First-principles data

## CsH3Cd2S2O10 [No. 12]
SevenNet-0 (machine-learned potential) results
remark: doubtful: it relaxed to a cell whose proportions differ from the given one's by over 8%
wavenumber of the lowest-lying optical phonon at the Brillouin zone centre (negative if imaginary): -31.84 cm-1

## As2TeSeBr2 [No. 8]
PET-OMat-S (machine-learned potential) results
remark: doubtful: it includes the strain energy of another functional's geometry
relative energy vs. the Pm ordering with 46% heteroatomic pairs: 103.4 meV/atom

## CdSrSc4O8 [No. 162]
r²SCAN results
remark: doubtful
harmonic average of the effective mass of holes over crystal directions: 3.536 m_e

## InB4PSb4 [No. 82]
SCAN+rVV10 results
average volume per atom: 18.9 Å³/atom

## 4H(b)-tantalum diselenide, ε_biax = +2.4% in the (10-10) plane, all other strains zero
r2SCAN+D3(BJ) results
average nearest-neighbor distance ⟨dNN⟩: 2.594 Å
minimum first-shell coordination distance d_min of Se: 2.591 Å
longest Se–X distance (X = first-shell neighbor): 2.615 Å

## Fe6CGe2 [No. 189]
r²SCAN results
magnetic moment: 1.46 μB/atom

## Ag5Al6 [No. 71], P = 1.5 GPa
r²SCAN results
average volume per atom: 16.7 Å³/atom

## Ca4CdSn2 [R-3m], at 8 GPa
OFR2 results
average DOS within approximately ±0.2 eV of the Fermi level: 0.253 states/eV per atom

## CoCu11 [No. 12], +1.5% (010) biaxial strain
PBEsol results
average DOS within approximately ±0.4 eV of the Fermi level: 0.530 states/eV per atom
electron spin polarization in an energy window around EF: -36.58 %
maximum local spin moment: 1.266 μ_B
⟨σ∥⟩ (tension positive): 4.079 GPa

## Pb3Zn4Te7 [Cm]
HSE06 results
calculated minimum direct band gap: 1.584 eV

## NaScTe2 [No. 166]
PBEsol results
Voigt–Reuss–Hill shear modulus: 21.05 GPa
E_VRH: 52.72 GPa
elastic modulus C11: 72.54 GPa
elastic modulus C12: 19.94 GPa
elastic modulus C13: 21.51 GPa

## nickel germanide [No. 12]
r²SCAN results
average DOS within approximately ±0.2 eV of the Fermi level: 0.366 states/eV per atom
average electron speed at the Fermi level: 6.045 10⁵ m/s
structural energy difference relative to the P213 form: -40.22 meV/atom

## Mg3Cu2Zn2P4 [No. 164], -1.6% uniaxial deformation along [11-20]
PBEsol results
average volume per atom: 16.0 Å³/atom

## VCu8 [No. 139], +4.5% uniaxial deformation along [001]
PBEsol results
remark: not the ground state
calculated E_gap: 0.00 eV

## Lu2Mo2C3 [C2/m], +0.75% biaxial strain in the (001) plane
r²SCAN results
lattice parameter a: 11.31 Å
b: 3.360 Å
unit-cell edge length c: 5.561 Å
D_calc: 9.622 g/cc
average nearest-neighbor distance ⟨dNN⟩: 2.145 Å
minimum first-shell coordination distance d_min of Lu: 2.345 Å

## T′-lanthanum cuprate, +5.4% [001]/[110] shear strain
WC results
average DOS within approximately ±0.2 eV of the Fermi level: 0.127 states/eV per atom
E_strained − E_unstrained: 6.162 meV/atom
shear component of the stress tensor: 2.585 GPa